Calculated properties

Q: What does PBEsol ΔSCF on r²SCAN+rVV10 geometries give for a surface O atom (bonded to Si, and to Si of the adsorbate; 0.1 Å above the adsorbate-free surface's top heavy atom) beside the adsorbed product of the step O-SiHCl2* + H2O → O-SiHCl(OH)* + HCl (earlier: SiHCl3 binds at O-H and loses Cl as HCl) on low-cristobalite SiO2 (101) facet terminated by single silanols at 4.9/nm² (coverage 0.61 × 10¹⁴ cm⁻²) (remark: its lab check passed, but had no case like this; the product may have lower forms)?
A: The O 1s core ionization energy (relative to the vacuum level of the surface with no adsorbate, calibrated using one experimental peak) is 538.10 eV and the O 1s core-level shift with respect to the substrate line is 0.16 eV.